When a Zn atom (bonded to 4 O; 3.24 Å from the defect) at an O vacancy (charge 0; the missing O was bonded to 2 In, 1 Ga and 1 Zn; nearest metals In at 2.0 Å, In at 2.1 Å, Ga at 2.4 Å, Zn at 2.4 Å and In at 3.2 Å) in amorphous-phase InGaZnO4 is calculated with r2SCAN meta-GGA (remark: such values missed their lab check; a learned potential made the glass), the C_Q (e²qQ/h) of ⁶⁷Zn is 19.0 MHz and the electric-field-gradient (EFG) asymmetry η is 0.39.